DFT results

formula & symmetry & functional & remark & result \\
\hline
strontium gallium oxide Sr$_{3}$Ga$_{2}$O$_{6}$ & I4/mmm, No. 139 & MS-B86bl & - & m$_{h}$* (harmonic average over directions) 1.105 m₀ \\
Fr$_{2}$KScBr$_{2}$Cl$_{4}$ & I4/mmm, No. 139 & TASK & doubtful & m$_{h}$* (harmonic average over directions) 2.379 m₀ \\
B$_{3}$N$_{2}$P & I$\bar{4}$m2, No. 119 & DFT-LDA & doubtful & m$_{h}$* (harmonic average over directions) 0.288 m₀ \\
K$_{2}$Na$_{2}$Mg$_{3}$ZnP$_{4}$ & Fmm2, No. 42 & AM05 & doubtful & m$_{h}$* (harmonic average over directions) 0.699 m₀ \\
MgZnCdSe$_{2}$Te & Cm, No. 8 & DFT (PBEsol) & - & m$_{h}$* (harmonic average over directions) 0.310 m₀; arithmetic mean of the Voigt and Reuss shear moduli 16.87 GPa; polycrystalline Young's modulus (Hill) 45.33 GPa; maximum phonon frequency at Γ (simulation cell) 310.2 cm⁻¹; ΔE$_{mix}$ vs. P3m1 MgZn$_{2}$Se$_{2}$Te and P3m1 MgCd$_{2}$Se$_{2}$Te 0.300 meV/atom; Poisson's ratio ν$_{H}$ in the Hill approximation 0.344 \\
scandium indium yttrium nitride Sc$_{2}$InYN$_{4}$ & Cm, No. 8 & r2SCAN meta-GGA & - & m$_{h}$* (harmonic average over directions) 0.663 m₀ \\
Si$_{3}$GeS$_{4}$Se$_{4}$ & P1, No. 1 & r²SCAN+D3(BJ) & doubtful & m$_{h}$* (harmonic average over directions) 1.896 m₀ \\
ZrGe3Si2N8 & R-3m & r2SCAN meta-GGA & doubtful & m$_{h}$* (harmonic average over directions) 0.960 m₀ \\